1. CHCHCCHCH adsorbed on Si-terminated C49-TiSi2(021) (axes a < c < b): r²SCAN+rVV10//rev-vdW-DF2 (remark: the same calculation in rev-vdW-DF2 missed its lab check) formation energy (against CH4(g) and H2(g)) 5.23 eV